Computed values

r2SCAN + SOC + Boltzmann transport with a constant mean free path run on trigonal RhGe₄ (rhodium germanide) (space group P3₁21, no. 152), geometry optimized at the r²SCAN level (remark: the same calculation in r2SCAN missed its lab check; so anisotropic that a polycrystal's value can lie far from the mean) finished: Hall carrier density at 295 K from the absolute value of the average Hall coefficient = 0.517 ×10²² cm⁻³, Hall-effect mobility at 295 K per nm of carrier mean free path = 3.62 cm2/V·s
PBEsol + Boltzmann transport with a constant mean free path run on tetragonal LuRu₂Si₂ (lutetium ruthenium silicide) (space group I4/mmm, no. 139), geometry optimized at the r²SCAN level (remark: the same calculation in r2SCAN missed its lab check) finished: Hall carrier density at 295 K from the absolute value of the average Hall coefficient = 4.32 ×10²² cm⁻³, Hall-effect mobility at 295 K per nm of carrier mean free path = 1.12 cm2/V·s
r2SCAN + Boltzmann transport with a constant mean free path run on C14 LaOs₂, geometry optimized at the r²SCAN level (remark: this method missed its lab check; the bands' parts of the mean Hall coefficient nearly cancel, so unequal scattering could change even its sign) finished: Hall carrier density at 295 K from the absolute value of the average Hall coefficient = 16.0 ×10²² cm⁻³, Hall-effect mobility at 295 K per nm of carrier mean free path = 0.320 cm2/V·s
r2SCAN + Boltzmann transport with a constant mean free path run on Ta3Sn (space group Pm-3n), r2SCAN structure (remark: this method missed its lab check) finished: Hall carrier density at 295 K from the absolute value of the average Hall coefficient = 1.87 ×10²² cm⁻³, Hall-effect mobility at 295 K per nm of carrier mean free path = 3.07 cm2/V·s